Simulation summary

DFT-r2SCAN predicts that HfSn2PtS8 (C2/m) (+1.5% biaxial strain in the (100) plane) has a lowest zone-centre optic mode frequency (negative when imaginary) of -27.79 cm-1.
BLYP gives TiAuIn2 (#123) a cell volume per atom of 20.9 Å³ per atom.